At the DFT (r2SCAN) level, K_i diffusion in anatase (titania) (path: the lowest for long-range travel, charge +1) (remark: not checked against measurements) shows a migration energy Em at ΔV/V0 = -1.5% (hydrostatic) of 0.857 eV, a migration energy Em at ΔV/V0 = +1.5% (hydrostatic) of 0.763 eV, a diffusion barrier for the most favourable orientation under uniaxial [100] loading, strain -1% of 0.835 eV and a diffusion barrier for the most favourable orientation under uniaxial [100] loading, strain +1% of 0.755 eV.

According to DFT (r2SCAN), Cl migration by the vacancy mechanism in wurtzite BeO (space group P63mc) (path: the lowest for long-range travel within one plane, on O's site, paired with a vacancy of O, charge +3) (remark: the pair may not be bound; a rival form or path lies close; not checked against measurements) has a migration energy Em at ΔV/V0 = -1.5% (hydrostatic) of 2.514 eV, a migration energy Em at ΔV/V0 = +1.5% (hydrostatic) of 2.403 eV, an Em at -2% biaxial (001) in-plane strain of 2.593 eV, an Em at +2% biaxial (001) in-plane strain of 2.286 eV, a diffusion barrier for the most favourable orientation under uniaxial [100] loading, strain -1% of 2.439 eV and a diffusion barrier for the most favourable orientation under uniaxial [100] loading, strain +1% of 2.406 eV.

According to DFT (r2SCAN), magnesium-vacancy-assisted migration of magnesium-site calcium in MgO (magnesia) (space group Fm-3m, No. 225) (path: the lowest for long-range travel, charge -2) (remark: a rival form or path lies close; not checked against measurements) has a migration energy Em at ΔV/V0 = -1.5% (hydrostatic) of 2.396 eV, a migration energy Em at ΔV/V0 = +1.5% (hydrostatic) of 2.304 eV, a migration energy at -2% biaxial strain in the (001) plane for the most favorable orientation of 2.269 eV, a migration energy at +2% biaxial strain in the (001) plane for the most favorable orientation of 2.053 eV, a diffusion barrier for the most favourable orientation under uniaxial [110] loading, strain -1% of 2.301 eV and a diffusion barrier for the most favourable orientation under uniaxial [110] loading, strain +1% of 2.161 eV.

At the DFT (r2SCAN) level, O_i diffusion in CaF2 (calcium fluoride) (space group Fm-3m, No. 225) (path: the lowest for long-range travel, charge 0) (remark: a rival form or path lies close; not checked against measurements) shows a migration energy Em at ΔV/V0 = -1.5% (hydrostatic) of 0.397 eV, a migration energy Em at ΔV/V0 = +1.5% (hydrostatic) of 0.292 eV, a migration energy at -2% biaxial strain in the (001) plane for the most favorable orientation of 0.399 eV, a migration energy at +2% biaxial strain in the (001) plane for the most favorable orientation of 0.225 eV, a diffusion barrier for the most favourable orientation under uniaxial [110] loading, strain -1% of 0.338 eV and a diffusion barrier for the most favourable orientation under uniaxial [110] loading, strain +1% of 0.323 eV.

At the DFT (r2SCAN) level, Sb migration by the interstitial mechanism in HfSiO4 (space group I41/amd) (path: the lowest for long-range travel along one line, charge -1) (remark: a rival form or path lies close; not checked against measurements) shows a migration energy Em at ΔV/V0 = -1.5% (hydrostatic) of 0.598 eV, a migration energy Em at ΔV/V0 = +1.5% (hydrostatic) of 0.593 eV, an Em at +2% biaxial (001) in-plane strain of 0.223 eV, a diffusion barrier for the most favourable orientation under uniaxial [100] loading, strain -1% of 0.858 eV and a diffusion barrier for the most favourable orientation under uniaxial [100] loading, strain +1% of 0.730 eV.

At the DFT (r2SCAN) level, B_i diffusion in cubic gallium antimonide (path: the lowest for long-range travel, charge +1) (remark: a rival form or path lies close; not checked against measurements) shows a migration energy Em at ΔV/V0 = -1.5% (hydrostatic) of 0.808 eV, a migration energy Em at ΔV/V0 = +1.5% (hydrostatic) of 0.703 eV, a migration energy at -2% biaxial strain in the (001) plane for the most favorable orientation of 0.741 eV, a migration energy at +2% biaxial strain in the (001) plane for the most favorable orientation of 0.621 eV, a diffusion barrier for the most favourable orientation under uniaxial [110] loading, strain -1% of 0.797 eV and a diffusion barrier for the most favourable orientation under uniaxial [110] loading, strain +1% of 0.737 eV.

At the DFT-PBEsol level, platinum-vacancy-assisted migration of platinum-site tin in fcc platinum (path: the lowest for long-range travel) (remark: this method missed its lab check) shows a migration energy Em at ΔV/V0 = -1.5% (hydrostatic) of 1.518 eV, a migration energy Em at ΔV/V0 = +1.5% (hydrostatic) of 1.381 eV, a migration energy at -2% biaxial strain in the (111) plane for the most favorable orientation of 1.431 eV, a migration energy at +2% biaxial strain in the (111) plane for the most favorable orientation of 1.343 eV, a diffusion barrier for the most favourable orientation under uniaxial [100] loading, strain -1% of 1.395 eV and a diffusion barrier for the most favourable orientation under uniaxial [100] loading, strain +1% of 1.347 eV.